Computed values

According to DFT-r2SCAN, Hf3ZrC2 (R-3m) has a D_calc of 10.87 g/cm³, an E_hull (compound itself excluded from the hull) of 44 meV per atom, an E_coh per atom of 7.40 eV per atom and a N(EF) of 0.57 per eV per atom.
According to DFT-r2SCAN, ScIrO4 (P21/c, monoclinic) has a D_calc of 7.46 g/cm³, an E_hull (compound itself excluded from the hull) of 29 meV per atom and an E_coh per atom of 5.81 eV per atom.
At the DFT-r2SCAN level, BiInO4 (Cmmm, orthorhombic) shows a D_calc of 8.03 g/cm³, an E_hull (compound itself excluded from the hull) of 27 meV per atom and an E_coh per atom of 3.97 eV per atom.
According to optB86b-vdW, PdSe4S2I2 (P-1, triclinic) has a D_calc of 4.95 g/cm³ and an E_hull (compound itself excluded from the hull) of 52 meV per atom.
At the r²SCAN+U level, Cu3(AsO4)2 (P-1, triclinic) shows a D_calc of 5.08 g/cm³ and an E_hull (compound itself excluded from the hull) of -18 meV per atom. Experimentally, Cu3(AsO4)2 (lammerite, P21/c) has a density of 5.18 g/cm³.
According to DFT-r2SCAN, TiFePt2 (I4/mmm, tetragonal) has a D_calc of 14.19 g/cm³, an E_hull (compound itself excluded from the hull) of -22 meV per atom, an E_coh per atom of 5.95 eV per atom and a N(EF) of 0.53 per eV per atom.
According to DFT-r2SCAN, Co3Ni (P63/mmc, hexagonal) has a D_calc of 9.22 g/cm³, an E_hull (compound itself excluded from the hull) of -9 meV per atom, an E_coh per atom of 4.73 eV per atom and a N(EF) of 0.50 per eV per atom.
At the DFT-r2SCAN level, Y2PtGa3 (Cm, monoclinic) shows a D_calc of 8.11 g/cm³, an E_hull (compound itself excluded from the hull) of 26 meV per atom, an E_coh per atom of 4.70 eV per atom and a N(EF) of 0.38 per eV per atom.
At the r²SCAN+rVV10 level, Ag2GeSeS2 (Cmc21, orthorhombic) shows a D_calc of 5.17 g/cm³, an E_hull (compound itself excluded from the hull) of 19 meV per atom and an E_coh per atom of 3.47 eV per atom.
At the DFT-r2SCAN level, Sr4H7 (Pm, monoclinic) shows a D_calc of 3.25 g/cm³, an E_hull (compound itself excluded from the hull) of 25 meV per atom and an E_coh per atom of 2.75 eV per atom.
According to r²SCAN+rVV10, InSbTe3 (R3m, rhombohedral) has a D_calc of 6.40 g/cm³, an E_hull (compound itself excluded from the hull) of 15 meV per atom and an E_coh per atom of 2.85 eV per atom.
At the r²SCAN+rVV10 level, Li2HgSnSe4 (I-42m, tetragonal) shows a D_calc of 5.24 g/cm³, an E_hull (compound itself excluded from the hull) of -12 meV per atom and an E_coh per atom of 3.07 eV per atom. In experiments on Li2HgSnSe4 (Pmn21), the density is 5.219 g/cm³ (single crystal, calculated from X-ray cell).